DFT results

Crystal; Space group; Functional; Calculated band gap [eV]
LiBaSr2CuSc2O5Te2; I-4m2, No. 119; HSE06; 2.98
Gd2RuO6 (gadolinium ruthenium oxide); P2_12_12_1, No. 19; HSE06; 1.44